Compound	Space group	Theory	Remark	Hole effective mass mh* harmonically averaged over directions [m_e]
Zn4S3Te	I-42m	DFT-LDA	-	0.290
Au2Al2SeS3	C2	HLE17	doubtful	1.027
Ag2CdO4	I41/a	LAK	doubtful	2.107
Zn2Sn2Se3Te	Cm	HSE06 hybrid DFT	doubtful: it relaxed to a cell whose proportions differ from the given one's by over 8%	0.465